{"compound": "the Ni adatom on Si-terminated fluorite NiSi2(111)", "system": "ideal cut, lowest-energy termination", "method": "PBEsol + transition-state theory with r²SCAN vibrations", "remark": "the same calculation in r2SCAN missed its lab check on pure metals' adatoms; which defect holds an off-stoichiometry is unsure; a lower path may exist; this ideal face wouldn't be stable in equilibrium", "log10 of the surface diffusion coefficient for mass transport times layer thickness, δD_s in cm³/s, at 100 °C for the stoichiometric crystal": -45.8, "log10 of the surface diffusion coefficient for mass transport times layer thickness, δD_s in cm³/s, at 300 °C for the stoichiometric crystal": -32.9, "log10 of the surface diffusion coefficient for mass transport times layer thickness, δD_s in cm³/s, at 400 °C for the stoichiometric crystal": -29.3}